Formula & Space group & Method & Remark & Mixing enthalpy with respect to Cmmm Ni$_{5}$In$_{3}$ and Cmmm Ni$_{5}$Sn$_{3}$ [meV/atom] \\
\hline
SnIn$_{2}$Ni$_{5}$ & Cmmm, orthorhombic & DFT (PBEsol) & - & -6.360 \\
Sn$_{2}$InNi$_{5}$ & Cmmm, orthorhombic & GAM & doubtful: it includes the strain energy of another functional's geometry & -8.804 \\